## (100) germanium with a 2×1 dimer reconstruction and every dimer atom singly H-terminated, etch step (*Ge)2(*GeH)GeH + HF(g) + H2O(g) → (*Ge)2GeHF + *GeH2 + H2O(g) (HF breaking the Ge-Ge dimer bond, with H2O as the proton's relay), 1.28 nm² surface cell
transition-state theory on HSE06-D3(BJ)//r²SCAN+rVV10 results
remark: r2SCAN+rVV10 missed its lab check on barriers
base-10 logarithm of the first-order rate constant in s⁻¹ for reaction of the adsorbed reactant at 25 °C: -13.0
base-10 logarithm of the first-order rate constant in s⁻¹ for reaction of the adsorbed reactant at 250 °C: -2.0
base-10 logarithm of the first-order rate constant in s⁻¹ for reaction of the adsorbed reactant at 600 °C: 3.8